{"formula": "amorphous mixed oxide of indium, gallium and zinc in the atomic proportions 1:4:1", "case": "Ga atom (bonded to 5 O; 3.96 Å from the defect) at an O vacancy holding two H (charge +2; as one H on metal and a hydroxyl; the missing O was bonded to 1 In, 1 Ga and 1 Zn; nearest metals Ga at 2.0 Å, In at 2.2 Å, Zn at 2.2 Å, Ga at 3.2 Å and Ga at 3.8 Å)", "xc": "DFT-r2SCAN", "remark": "such values missed their lab check; a learned potential made the glass", "C_Q(⁷¹Ga) [MHz]": -13.8, "asymmetry parameter of the nuclear quadrupole interaction": 0.71}
{"formula": "amorphous Ga-Zn oxide (Ga:Zn = 1:1)", "case": "Ga atom (bonded to 4 O; 3.64 Å from the defect) at an O vacancy (charge 0; the missing O was bonded to 4 Zn; nearest metals Zn at 1.8 Å, Zn at 1.8 Å, Zn at 1.9 Å, Zn at 3.0 Å and Ga at 3.3 Å)", "xc": "DFT-r2SCAN", "remark": "such values missed their lab check; a learned potential made the glass", "C_Q(⁷¹Ga) [MHz]": 17.5, "asymmetry parameter of the nuclear quadrupole interaction": 0.48}